According to harmonic transition-state theory on r²SCAN+rVV10//rev-vdW-DF2, the reaction Mo((CH3)3CN)2(N(CH3)2)2* → Mo((CH3)3CN)(N(CH3)2)2* + (CH3)3CN* on Mo(321) (remark: the same calculation in rev-vdW-DF2 missed its lab check on barriers; no saddle was found on the path) has a lg(k$_{fwd}$/s⁻¹) at 200 °C of 11.0, a lg(k$_{fwd}$/s⁻¹) at 300 °C of 11.3, a lg(k$_{fwd}$/s⁻¹) at 400 °C of 11.5, a base-10 logarithm of the per-site reverse rate constant in s⁻¹ at 300 °C and unit coverages of -9.5 and a log10 of the reaction probability per incident gas molecule at 300 °C of 0.0. At the r2SCAN level, S replacing Re at the I2 fault, (0001) plane, in rhenium [P63/mmc] (remark: not checked against measurements; the reference site may not be converged; a lower structure may be missing) shows an E$_{seg}$ at the site nearest the fault plane, negative for binding of 0.310 eV and a segregation energy at the lowest-energy site near the fault (negative = bound) of -0.057 eV. At the r²SCAN-D4//ωB97X-D3(BJ) level, O⁻ production by DEA to gas-phase LaOCl with LaCl as the neutral fragment (remark: not checked against measurements; a ground state's spin is unsure) shows a thermodynamic threshold (T = 0 K) of 6.15 eV. At the optB88-vdW//rev-vdW-DF2 level, the CH$_3$F/Ir(211) adsorption system (remark: the same calculation in rev-vdW-DF2 missed its lab check on binding energies) shows a harmonic ΔG$_{ads}$ at 200 °C, 10 Pa of 0.64 eV, a harmonic ΔG$_{ads}$ at 300 °C, 10 Pa of 0.84 eV and a harmonic ΔG$_{ads}$ at 400 °C, 10 Pa of 1.04 eV.